Within a collision-limit estimate on ωB97M(2)//PBE0-D3(BJ), the gas-phase reaction TaF5(OMe2) → TaF5 + Me2O (remark: not checked against measurements) is found to have a log10(k∞,max/s⁻¹) at 200 °C of 5.4, a log10(k∞,max/s⁻¹) at 300 °C of 7.5 and a log10(k∞,max/s⁻¹) at 400 °C of 9.0.
the gas-phase reaction ScCp2(SiMe3) → ScCp2 + SiMe3 was studied in a collision-limit estimate on CCSD(T)//PBE0-D3(BJ) (remark: not checked against measurements), where its log10(k∞,max/s⁻¹) at 200 °C equals -6.4, its log10(k∞,max/s⁻¹) at 300 °C equals -1.9 and its log10(k∞,max/s⁻¹) at 400 °C equals 1.3.
the gas-phase reaction LaCp3(AsH3) → LaCp3 + AsH3 was studied in a collision-limit estimate on ωB97M-V//PBE0-D3(BJ) (remark: not checked against measurements; at the collision or kT/h limit), where its log10(k∞,max/s⁻¹) at 300 °C equals 13.1.
the gas-phase reaction AsHMe2 → AsMe2 + H was studied in a collision-limit estimate on PBE0-D3(BJ) (remark: not checked against measurements), where its log10(k∞,max/s⁻¹) at 200 °C equals -15.7, its log10(k∞,max/s⁻¹) at 300 °C equals -10.0 and its log10(k∞,max/s⁻¹) at 400 °C equals -6.1.
Within a collision-limit estimate on ωB97M(2)//PBE0-D3(BJ), the gas-phase reaction PCl3 → PCl2 + Cl (remark: not checked against measurements) is found to have a log10(k∞,max/s⁻¹) at 200 °C of -18.0, a log10(k∞,max/s⁻¹) at 300 °C of -11.9 and a log10(k∞,max/s⁻¹) at 400 °C of -7.6.
Within a collision-limit estimate on ωB97M(2)//PBE0-D3(BJ), the gas-phase reaction [BaMe2]2 → 2 BaMe2 (remark: not checked against measurements) is found to have a log10(k∞,max/s⁻¹) at 200 °C of -2.7, a log10(k∞,max/s⁻¹) at 300 °C of 1.2 and a log10(k∞,max/s⁻¹) at 400 °C of 3.9.
the gas-phase reaction Ti(NMe2)(OH)3 → Ti(OH)3 + NMe2 was studied in a collision-limit estimate on CCSD(T)//PBE0-D3(BJ) (remark: not checked against measurements), where its log10(k∞,max/s⁻¹) at 200 °C equals -14.6, its log10(k∞,max/s⁻¹) at 300 °C equals -8.8 and its log10(k∞,max/s⁻¹) at 400 °C equals -4.7.
Within a collision-limit estimate on ωB97M(2)//PBE0-D3(BJ), the gas-phase reaction GeH3Ph → GeH3 + Ph (remark: not checked against measurements) is found to have a log10(k∞,max/s⁻¹) at 200 °C of -23.0, a log10(k∞,max/s⁻¹) at 300 °C of -15.9 and a log10(k∞,max/s⁻¹) at 400 °C of -10.9.
Within a collision-limit estimate on ωB97M(2)//PBE0-D3(BJ), the gas-phase reaction MoF6 → MoF5 + F (remark: not checked against measurements) is found to have a log10(k∞,max/s⁻¹) at 200 °C of -21.4, a log10(k∞,max/s⁻¹) at 300 °C of -14.5 and a log10(k∞,max/s⁻¹) at 400 °C of -9.5.
Within a collision-limit estimate on r²SCAN-D4//PBE0-D3(BJ), the gas-phase reaction Ga(OSiMe3)3 → Ga(OSiMe3)2 + OSiMe3 (remark: not checked against measurements) is found to have a log10(k∞,max/s⁻¹) at 200 °C of -25.7, a log10(k∞,max/s⁻¹) at 300 °C of -17.5 and a log10(k∞,max/s⁻¹) at 400 °C of -11.7.
Within a collision-limit estimate on r²SCAN-D4//PBE0-D3(BJ), the gas-phase reaction Cu(hfac) → Cu + hfac (hfac: hexafluoroacetylacetonato) (remark: not checked against measurements) is found to have a log10(k∞,max/s⁻¹) at 200 °C of -23.9, a log10(k∞,max/s⁻¹) at 300 °C of -16.6 and a log10(k∞,max/s⁻¹) at 400 °C of -11.6.
Within a collision-limit estimate on PBE0-D3(BJ), the gas-phase reaction TeMe(SiMe3) → TeMe + SiMe3 (remark: not checked against measurements; spin-orbit coupling is treated only roughly) is found to have a log10(k∞,max/s⁻¹) at 200 °C of -11.8, a log10(k∞,max/s⁻¹) at 300 °C of -6.6 and a log10(k∞,max/s⁻¹) at 400 °C of -2.9.
Within a collision-limit estimate on PBE0-D3(BJ), the gas-phase reaction AlH2(SMe) → AlH2 + SMe (remark: not checked against measurements) is found to have a log10(k∞,max/s⁻¹) at 200 °C of -22.7, a log10(k∞,max/s⁻¹) at 300 °C of -15.7 and a log10(k∞,max/s⁻¹) at 400 °C of -10.7.
the gas-phase reaction LaCl2(NCO) → LaCl2 + NCO was studied in a collision-limit estimate on ωB97M(2)//PBE0-D3(BJ) (remark: not checked against measurements), where its log10(k∞,max/s⁻¹) at 200 °C equals -38.6, its log10(k∞,max/s⁻¹) at 300 °C equals -28.8 and its log10(k∞,max/s⁻¹) at 400 °C equals -21.8.
the gas-phase reaction Al(NMe2)(OiPr)2 → Al(NMe2)(OiPr) + OiPr was studied in a collision-limit estimate on CCSD(T)//PBE0-D3(BJ) (remark: not checked against measurements), where its log10(k∞,max/s⁻¹) at 200 °C equals -34.0, its log10(k∞,max/s⁻¹) at 300 °C equals -24.5 and its log10(k∞,max/s⁻¹) at 400 °C equals -17.8.
Within a collision-limit estimate on r²SCAN-D4//PBE0-D3(BJ), the gas-phase reaction RhCp(CO)(PF3) → RhCp(CO) + PF3 (remark: not checked against measurements; the program warned about an electronic state; a ground state's spin is unsure) is found to have a log10(k∞,max/s⁻¹) at 200 °C of -8.2, a log10(k∞,max/s⁻¹) at 300 °C of -3.4 and a log10(k∞,max/s⁻¹) at 400 °C of -0.1.
Within a collision-limit estimate on PBE0-D3(BJ), the gas-phase reaction MgCp(OiPr) → MgCp + OiPr (remark: not checked against measurements) is found to have a log10(k∞,max/s⁻¹) at 200 °C of -23.8, a log10(k∞,max/s⁻¹) at 300 °C of -16.5 and a log10(k∞,max/s⁻¹) at 400 °C of -11.4.
the gas-phase reaction Si(NMe2)3(OH) → Si(NMe2)2(OH) + NMe2 was studied in a collision-limit estimate on r²SCAN-D4//PBE0-D3(BJ) (remark: not checked against measurements), where its log10(k∞,max/s⁻¹) at 200 °C equals -21.1, its log10(k∞,max/s⁻¹) at 300 °C equals -13.9 and its log10(k∞,max/s⁻¹) at 400 °C equals -8.8.
the gas-phase reaction LiCp → Li + Cp was studied in a collision-limit estimate on ωB97M(2)//PBE0-D3(BJ) (remark: not checked against measurements), where its log10(k∞,max/s⁻¹) at 200 °C equals -21.7, its log10(k∞,max/s⁻¹) at 300 °C equals -14.8 and its log10(k∞,max/s⁻¹) at 400 °C equals -10.0.
Within a collision-limit estimate on CCSD(T)//PBE0-D3(BJ), the gas-phase reaction PbI2 → PbI + I (remark: not checked against measurements; spin-orbit coupling is treated only roughly) is found to have a log10(k∞,max/s⁻¹) at 200 °C of -8.1, a log10(k∞,max/s⁻¹) at 300 °C of -4.0 and a log10(k∞,max/s⁻¹) at 400 °C of -1.1.
the gas-phase reaction Hf(MeCp)Me3 → Hf(MeCp)Me2 + Me was studied in a collision-limit estimate on CCSD(T)//PBE0-D3(BJ) (remark: not checked against measurements), where its log10(k∞,max/s⁻¹) at 200 °C equals -17.4, its log10(k∞,max/s⁻¹) at 300 °C equals -11.1 and its log10(k∞,max/s⁻¹) at 400 °C equals -6.8.
the gas-phase reaction Hf(NMe2)3(Me-amd) → Hf(NMe2)3 + Me-amd (Me-amd: N,N'-dimethylacetamidinato) was studied in a collision-limit estimate on CCSD(T)//PBE0-D3(BJ) (remark: not checked against measurements; the program warned about an electronic state), where its log10(k∞,max/s⁻¹) at 200 °C equals -34.8, its log10(k∞,max/s⁻¹) at 300 °C equals -25.2 and its log10(k∞,max/s⁻¹) at 400 °C equals -18.5.
Within a collision-limit estimate on PBE0-D3(BJ), the gas-phase reaction PH2Ph → PH2 + Ph (remark: not checked against measurements; a structure keeps a stray imaginary mode) is found to have a log10(k∞,max/s⁻¹) at 200 °C of -19.1, a log10(k∞,max/s⁻¹) at 300 °C of -12.6 and a log10(k∞,max/s⁻¹) at 400 °C of -8.0.
the gas-phase reaction [Sc(NH2)3]2 → 2 Sc(NH2)3 was studied in a collision-limit estimate on PBE0-D3(BJ) (remark: not checked against measurements), where its log10(k∞,max/s⁻¹) at 200 °C equals -9.7, its log10(k∞,max/s⁻¹) at 300 °C equals -4.8 and its log10(k∞,max/s⁻¹) at 400 °C equals -1.4.